{"compound": "180° DW on (10-10) in wurtzite-type ZnO", "system": "IDB* model of the zigzag inversion domain boundary, ε11 = ε22 = -4% (3 = polar axis)", "method": "r²SCAN+rVV10", "remark": "this method missed its lab check", "expansion across the wall [pm]": 8}
{"compound": "180° DW on (10-10) in wurtzite-type SiC", "system": "IDB* polarity boundary, zigzag orientation", "method": "r²SCAN+rVV10", "remark": "this method missed its lab check", "expansion across the wall [pm]": 3}
{"compound": "180° DW on (31-40) in wurtzite-type AlN", "system": "stepped IDB* (a kink each 3½ cells), propagating through movement of those kinks, under +4% c-plane biaxial strain", "method": "r²SCAN+rVV10", "remark": "this method missed its lab check", "expansion across the wall [pm]": 4}
{"compound": "180° DW on (10-10) in wurtzite-type GaN", "system": "IDB* model of the zigzag inversion domain boundary, ε11 = ε22 = -3% (3 = polar axis)", "method": "r²SCAN+rVV10", "remark": "this method missed its lab check", "expansion across the wall [pm]": 4}
{"compound": "180° DW on (11-20) in wurtzite-type MgTe", "system": "inversion domain boundary of armchair type, -3% equibiaxial strain ⊥ c", "method": "r²SCAN+rVV10", "remark": "this method missed its lab check", "expansion across the wall [pm]": 10}
{"compound": "180° DW on (10-10) in wurtzite-type CuI", "system": "IDB* polarity boundary, zigzag orientation", "method": "r²SCAN+rVV10", "remark": "this method missed its lab check", "expansion across the wall [pm]": -22}
{"compound": "180° DW on (21-30) in wurtzite-type InN", "system": "IDB* inversion domain boundary, kinks every 2½ unit cells, wall step by motion of these kinks", "method": "r²SCAN+rVV10", "remark": "this method missed its lab check; one structure has almost no gap", "expansion across the wall [pm]": 7}
{"compound": "180° DW on (21-30) in wurtzite-type MgS", "system": "stepped IDB* (a kink each 2½ cells), propagating through movement of those kinks, under -3% c-plane biaxial strain", "method": "r²SCAN+rVV10", "remark": "this method missed its lab check", "expansion across the wall [pm]": 9}
{"compound": "180° DW on (11-20) in wurtzite-type CuBr", "system": "inversion domain boundary of armchair type, +3% equibiaxial strain ⊥ c", "method": "r²SCAN+rVV10", "remark": "this method missed its lab check", "expansion across the wall [pm]": -4}
{"compound": "180° DW on (31-40) in wurtzite-type ZnSe", "system": "IDB* inversion domain boundary, kinks every 3½ unit cells, wall step by motion of these kinks", "method": "r²SCAN+rVV10", "remark": "this method missed its lab check", "expansion across the wall [pm]": 9}
{"compound": "180° DW on (10-10) in wurtzite-type AlP", "system": "IDB* polarity boundary, zigzag orientation", "method": "r²SCAN+rVV10", "remark": "this method missed its lab check", "expansion across the wall [pm]": 6}
{"compound": "180° DW on (11-20) in wurtzite-type GaP", "system": "armchair-type inversion domain boundary (IDB)", "method": "r²SCAN+rVV10", "remark": "this method missed its lab check", "expansion across the wall [pm]": 9}
{"compound": "180° DW on (10-10) in wurtzite-type AgI", "system": "IDB* polarity boundary, zigzag orientation", "method": "r²SCAN+rVV10", "remark": "this method missed its lab check", "expansion across the wall [pm]": -51}
{"compound": "180° DW on (11-20) in wurtzite-type BeO", "system": "inversion domain boundary of armchair type, +2% equibiaxial strain ⊥ c", "method": "r²SCAN+rVV10", "remark": "this method missed its lab check", "expansion across the wall [pm]": 3}
{"compound": "the 180° domain wall on (21-30) in wurtzite MgSe", "system": "an IDB* with a kink every 2½ cells, whose step moves those kinks", "method": "r²SCAN+rVV10", "remark": "this method missed its lab check", "expansion across the wall [pm]": 9}